PBEsol+DMFT gives the Ge(Fe) defect in L12 Fe₃Pt (space group #221) (1 in 24) a largest long-lived d-shell local moment in the paramagnetic state of 2.389 μB and a largest instantaneous d-electron local moment of 2.700 μB.
HISS predicts that the (010) face of titanium orthosilicate (space group #14) (8.8 Å film) (remark: doubtful: it includes the strain energy of another functional's geometry) has a surface energy σ of 1.0 J/m2.